Computed values

Crystal  Case  Functional  Remark  Domain wall energy (negative if stripe domains are favored) [meV/Å]  max. polar off-centering between DWs divided by the monodomain value
uncharged 180° domain wall in an NbOI2-type monolayer of NbOCl2  at +2% strain along the metal-oxygen chain axis with the other axis held, started between two pairs of chains, two walls per 2 cells  r2SCAN+rVV10  not checked against measurements; the wall may be at a saddle, and functionals differ widely  0.11  1